DFT results

Q: What does RPA@r2SCAN give for CSe2 in P63/mmc (at 4 GPa)?
A: The enthalpy relative to the P42/mnm structure is 734.4 meV/atom.